[r2SCAN+rVV10//rev-vdW-DF2] SiH₃OC(CH₃)(CHC(CH₃)(O)) adsorbed on the Ru(101̄1) surface (remark: the same calculation in rev-vdW-DF2 missed its lab check; a lower, chelated state may have been missed; some starts fell apart, so it may be short-lived): adsorption energy E_ads (negative = bound) = -1.37 eV, formation energy relative to CH₄(g), H₂O(g), SiH₄(g) and H₂(g) = 4.46 eV